cooperite (PtS), [110], [001] shear strain component = +2.25%
functional: BEEF-vdW
lowest q = 0 optical phonon frequency ν_opt (minus sign if imaginary): 100.5 cm-1